First-principles data

SiMe3(OH) adsorbed on Si(100)-(2×1), with one Cl on each dimer atom, adsorbed without dissociation, 0.85/nm² / r2SCAN+rVV10 / deformation energy of the surface 0.00 eV / E(adsorbate in adsorbed geometry) − E(relaxed free adsorbate) 0.00 eV / interaction energy of the deformed adsorbate and surface -0.33 eV / nonlocal dispersion component of E_ads -0.21 eV
a-SiCN:H (39 at.% H, Si36N22C28H54), reaction Si-C + HCl → Si-Cl + H-C of one molecule with one Si-C bond, scission of one 1.92 Å bond chosen for its low-lying transition state, with 2 N and 2 C around the attacked silicon and 1 H and 3 Si around the leaving carbon, whose other bonds lie 93°, 102° and 146° from it / r2SCAN+rVV10 (remark: not checked against measurements; the glass is a bond-switching model) / insertion energy of the intact molecule from the gas phase to a site beside the bond in the empty glass -0.36 eV
bixbyite In2O3 (Ia-3), complex formed by an Al substitutional on In and a C substitutional on O, charge +2, on the In site with 6 O at 2.13 to 2.23 Å, atom: O with 1 C at 1.29 Å and 2 In at 2.26 to 2.40 Å, 1.3 Å from the defect / HSE06 ΔSCF on r2SCAN geometries (remark: such values missed their lab check; less sure, as charge may have moved towards the hole) / O 1s BE shift vs. pristine crystal 2.98 eV
one added water molecule (whole or as two hydroxyls) in amorphous In-Zn oxide (In:Zn = 5:1), at a site beside a void where it rests at charge 0 as two hydroxyls, with O bonded to Zn at 2.01 Å, Zn at 2.06 Å, In at 2.16 Å, and O bonded to In at 2.25 Å, In at 2.27 Å, In at 2.28 Å / HSE06 (relaxed in HSE06) (remark: a learned potential made the glass; not checked against measurements, and a related check on crystals missed; one site in one model; includes a lasting rearrangement of the glass) / ΔE(molecule → 2 OH) -0.56 eV
Pca2₁ Hf0.5Zr0.5O2 with 18.8% Ti on the cation sites, zero external stress, random alloy modelled by one Hf13Zr13Ti6O64 SQS / HSE06 on r2SCAN+rVV10 geometries (remark: not checked against measurements) / computed band-gap energy (counting any defect levels) 4.4 eV
diamond (C), substitutional Ce dopant, atoms exchanged with reservoirs of the pure elements / r2SCAN with HSE06 band edges (remark: not converged with the cell's size; not checked against measurements) / formation energy ΔE_f with the Fermi level at the center of the bandgap 17.54 eV / preferred defect charge q with the electron chemical potential at mid-gap 0.00 e
bare NiAl(110) following iodine adsorption, 1.1 × 10¹⁴ cm⁻² I added, simulation cell with a 0.92 nm² cross-section parallel to the surface / rev-vdW-DF2//r2SCAN+rVV10 (remark: r2SCAN+rVV10 missed its lab check on level shifts) / surface work function 4.65 eV / ΔWF vs. unmodified surface -0.23 eV
non-crystalline Ga-Zn oxide of metal composition Ga:Zn = 5:1, Ga atom (bonded to 5 O; 3.93 Å from the defect) at an O vacancy (charge +2; the missing O was bonded to 3 Ga and 1 Zn; nearest metals Ga at 1.9 Å, Zn at 2.4 Å, Ga at 2.4 Å, Ga at 2.5 Å and Ga at 3.2 Å) / r²SCAN (remark: not checked against measurements; a learned potential made the glass; without the cell's charged background, about 0.2 eV higher per unit of positive charge; with the core hole its sign may differ) / initial-state chemical shift of the Ga 1s binding energy from its mean in the defect-free film -0.03 eV / Ga 1s BE shift (initial state only, same atom, defective minus pristine) 0.02 eV
amorphous InGaZnO4, O atom (bonded to 1 In, 1 Ga and 2 Zn; 3.36 Å from the defect) at an O vacancy (charge 0; the missing O was bonded to 2 Ga and 1 Zn; nearest metals Ga at 2.3 Å, Zn at 2.7 Å, Ga at 3.1 Å, Ga at 3.2 Å and Zn at 3.5 Å) / LAK on r2SCAN geometries (remark: such values missed their lab check; a learned potential made the glass; includes a lasting rearrangement of the glass) / ¹⁷O QCC (C_Q) -1.79 MHz
a single Cu adatom on Cu(100) with Zn in a quarter of its top layer / r2SCAN+rVV10 (remark: this method missed its lab check on metal adatoms; the added element's arrangement is assumed) / adatom adsorption energy, E_ads = E(slab+atom) − E(slab) − E(atom) -3.342 eV
formation of the Cl⁺ fragment ion from gaseous CoClBr⁺ by neutral loss of CoBr / ωB97M-V//ωB97X-D3(BJ) (remark: not checked against measurements) / D(0 K) 6.47 eV
bare Mo(110) surface, reaction Ru(EtCp)2 → Ru(EtCp)* + EtCp* (Ru(EtCp)2 = bis(ethylcyclopentadienyl)ruthenium) at a full inhibitor layer of butanal (bound by butanal → C4H7O* + ½ H2; 5.9 per nm²), less one molecule per cell,, cell footprint 1.54 nm² / r2SCAN+rVV10 (remark: not checked against measurements; from a constrained structure, not a true saddle; the inhibitors move aside, over an unknown barrier) / saddle-point energy relative to the isolated reactants 6.37 eV / activation energy E_a referenced to the adsorbed state 7.08 eV / transition-state energy difference between the inhibited and uninhibited surfaces (inhibited − uninhibited, each at its best site) 8.86 eV